Calculated properties

DFT (PBEsol) predicts that Co2Ga3 (P-3m1) (+2% [0001] uniaxial strain) has a D(E) averaged from about 0.2 eV below to about 0.2 eV above EF of 0.843 states/eV per atom, an energy relative to the unstrained structure of 4.482 meV atom⁻¹ and a uniaxial tensile stress (negative in compression) of 5.271 GPa.